Simulation summary

At the r²SCAN+rVV10 level, the reaction As-Se + H2O → As-OH + H-Se of one molecule with one As-Se bond in amorphous As2Se3 (at one 2.43 Å bond picked as typical, with the attacked As bonded to 3 Se, and the leaving Se to 2 As at an angle of 98° to the bond, in the product) (remark: a learned potential made the glass) shows a Bader charge of the attacked As of 0.94 e, a Bader charge of the leaving Se of -0.10 e, a Bader charge of the molecule's O of -1.20 e and a Bader charge of the transferred H of -0.06 e.